Computed values

Sc₄Ir₂Ga in #166 / r²SCAN / Ir-site Vzz: 3.15 ×10²¹ V/m² / Ir quadrupolar asymmetry parameter ηQ: 0.00 / magnitude of CQ(Ir): 62.1 MHz / maximum iridium nuclear quadrupole resonance (NQR) frequency: 31.1 MHz
Mg₆AuIn in #187 / r²SCAN / Au-site Vzz: -4.13 ×10²¹ V/m² / Au quadrupolar asymmetry parameter ηQ: 0.00 / magnitude of CQ(Au): 54.6 MHz / maximum gold nuclear quadrupole resonance (NQR) frequency: 27.3 MHz
BaAu₄Sb₄ in #86 / r²SCAN+rVV10 / Au-site Vzz: 25.1 ×10²¹ V/m² / Au quadrupolar asymmetry parameter ηQ: 0.91
CePtAl₂ in #63 / r²SCAN / Pt-site Vzz: 9.08 ×10²¹ V/m² / Pt quadrupolar asymmetry parameter ηQ: 0.65
Ni₂PtSi in #69 / r²SCAN / Pt-site Vzz: -18.8 ×10²¹ V/m² / Pt quadrupolar asymmetry parameter ηQ: 0.17 / Si-site Vzz: 1.34 ×10²¹ V/m²
Rh2AuIn2 in P4/mbm / r²SCAN / Au-site Vzz: 16.0 ×10²¹ V/m² / Au quadrupolar asymmetry parameter ηQ: 0.00 / magnitude of CQ(Au): 212 MHz / maximum gold nuclear quadrupole resonance (NQR) frequency: 106 MHz
Pu₂Pt in #62 / r²SCAN / Pt-site Vzz: -11.7 ×10²¹ V/m² / Pt quadrupolar asymmetry parameter ηQ: 0.33
Ba₆GeO₂ in #12 / r²SCAN+rVV10 / Ge-site Vzz: -3.96 ×10²¹ V/m² / Ge quadrupolar asymmetry parameter ηQ: 0.25 / magnitude of CQ(Ge): 18.8 MHz / maximum germanium nuclear quadrupole resonance (NQR) frequency: 3.12 MHz / O quadrupolar asymmetry parameter ηQ: 0.42
Ba₈Au₂Si in #8 / r²SCAN / Au-site Vzz: -17.6 ×10²¹ V/m² / Au quadrupolar asymmetry parameter ηQ: 0.44 / magnitude of CQ(Au): 233 MHz / maximum gold nuclear quadrupole resonance (NQR) frequency: 120 MHz
FePt₄ZnGa₂ in #123 / r²SCAN / Pt-site Vzz: -12.8 ×10²¹ V/m² / Pt quadrupolar asymmetry parameter ηQ: 0.34
YAuSb2 in P4/nmm / r²SCAN / Au-site Vzz: -0.66 ×10²¹ V/m² / Au quadrupolar asymmetry parameter ηQ: 0.00 / magnitude of CQ(Au): 8.70 MHz / maximum gold nuclear quadrupole resonance (NQR) frequency: 4.35 MHz
PtAgIn4 in P4/mmm / r²SCAN / Pt-site Vzz: 3.09 ×10²¹ V/m² / Pt quadrupolar asymmetry parameter ηQ: 0.00
Zr₄Ru₃Ir in #47 / r²SCAN / Ir-site Vzz: 6.81 ×10²¹ V/m² / Ir quadrupolar asymmetry parameter ηQ: 0.15 / magnitude of CQ(Ir): 134 MHz / maximum iridium nuclear quadrupole resonance (NQR) frequency: 67.4 MHz
Ti₄Mn₃Pt in #47 / r²SCAN / Pt-site Vzz: 24.5 ×10²¹ V/m² / Pt quadrupolar asymmetry parameter ηQ: 0.11
Y3AuTe2 in Fddd / r²SCAN+rVV10 / Au-site Vzz: -5.71 ×10²¹ V/m² / Au quadrupolar asymmetry parameter ηQ: 0.46 / magnitude of CQ(Au): 75.5 MHz / maximum gold nuclear quadrupole resonance (NQR) frequency: 39.0 MHz
Pd₂PtBi₂ in #166 / r²SCAN / Pt-site Vzz: -14.3 ×10²¹ V/m² / Pt quadrupolar asymmetry parameter ηQ: 0.00
IrSbS in #61 / r²SCAN / Ir-site Vzz: -6.88 ×10²¹ V/m² / Ir quadrupolar asymmetry parameter ηQ: 0.23 / magnitude of CQ(Ir): 136 MHz / maximum iridium nuclear quadrupole resonance (NQR) frequency: 68.5 MHz
K₄HgSb₂ in #166 / r²SCAN+rVV10 / Hg-site Vzz: -65.2 ×10²¹ V/m² / Hg quadrupolar asymmetry parameter ηQ: 0.00 / magnitude of CQ(Hg): 610 MHz / maximum mercury nuclear quadrupole resonance (NQR) frequency: 305 MHz
Pd₃Au₃In in #166 / r²SCAN / Au-site Vzz: 17.4 ×10²¹ V/m² / Au quadrupolar asymmetry parameter ηQ: 0.13
Zr₃NiIrCuAl₃ in #174 / r²SCAN / Ir-site Vzz: 48.7 ×10²¹ V/m² / Ir quadrupolar asymmetry parameter ηQ: 0.00 / magnitude of CQ(Ir): 960 MHz / maximum iridium nuclear quadrupole resonance (NQR) frequency: 480 MHz
FeIr₄CuGa₂ in #123 / r²SCAN / Ir-site Vzz: 2.59 ×10²¹ V/m² / Ir quadrupolar asymmetry parameter ηQ: 0.39 / magnitude of CQ(Ir): 51.2 MHz / maximum iridium nuclear quadrupole resonance (NQR) frequency: 26.2 MHz
CaIrSn in #129 / r²SCAN / Ir-site Vzz: 1.04 ×10²¹ V/m² / Ir quadrupolar asymmetry parameter ηQ: 0.00
La₂IrBr in #166 / r²SCAN+rVV10 / La-site Vzz: -1.35 ×10²¹ V/m² / magnitude of CQ(La): 6.70 MHz / maximum lanthanum nuclear quadrupole resonance (NQR) frequency: 1.44 MHz / Ir-site Vzz: -15.6 ×10²¹ V/m² / Ir quadrupolar asymmetry parameter ηQ: 0.00
La₅CoIrAu₂ in #36 / r²SCAN / Ir-site Vzz: -8.89 ×10²¹ V/m² / Ir quadrupolar asymmetry parameter ηQ: 0.77
Sc₄Pt₂Ag₃ in #164 / r²SCAN / Pt-site Vzz: 5.04 ×10²¹ V/m² / Pt quadrupolar asymmetry parameter ηQ: 0.00
Cs₂NiIrO₆ in #164 / r²SCAN+U / Ir-site Vzz: -9.09 ×10²¹ V/m² / Ir quadrupolar asymmetry parameter ηQ: 0.00 / magnitude of CQ(Ir): 179 MHz / maximum iridium nuclear quadrupole resonance (NQR) frequency: 89.6 MHz
LaFeIrGe₂ in #119 / r²SCAN / Ir-site Vzz: -0.54 ×10²¹ V/m² / Ir quadrupolar asymmetry parameter ηQ: 0.44 / magnitude of CQ(Ir): 10.7 MHz / maximum iridium nuclear quadrupole resonance (NQR) frequency: 5.53 MHz
NiAuO₂ in #166 / r²SCAN+U / Au-site Vzz: -27.3 ×10²¹ V/m² / Au quadrupolar asymmetry parameter ηQ: 0.00
GdIrGe in #62 / r²SCAN / Ir-site Vzz: 13.3 ×10²¹ V/m² / Ir quadrupolar asymmetry parameter ηQ: 0.80
MgIrIn in #70 / r²SCAN / Ir-site Vzz: -32.7 ×10²¹ V/m² / Ir quadrupolar asymmetry parameter ηQ: 0.39
BaYAuSi₃ in #69 / r²SCAN / Au-site Vzz: 20.6 ×10²¹ V/m² / Au quadrupolar asymmetry parameter ηQ: 0.16 / magnitude of CQ(Au): 273 MHz / maximum gold nuclear quadrupole resonance (NQR) frequency: 137 MHz
Mg3PtAl3Sn2 in P-62m / r²SCAN / Pt-site Vzz: 1.87 ×10²¹ V/m² / Pt quadrupolar asymmetry parameter ηQ: 0.00